Formula & Case & Functional & Remark & Result \\
\hline
Si vacancy near the interface of SiO2 on Si(001) under 1.5% biaxial tension & Si side of interface 1, 7.6 Å in, site bound to 4 Si & HISS & one site in one model; the defect moves or rebonds away from this site; the same calculation in HSE06 missed its lab check & effective electron correlation energy, U_eff, of the defect in charge state -1 0.59 eV \\
an interstitial O2 molecule in amorphous Ga-Zn oxide (Ga:Zn = 1:5) & at a site beside a void where it rests at charge 0 as a triplet O2 molecule, with O bonded to Zn at 2.49 Å, and O bonded to no metal & DFT (r2SCAN) & a learned potential made the glass; not checked against measurements, and a related check on crystals missed; one site in one model & effective correlation energy U 0.08 eV \\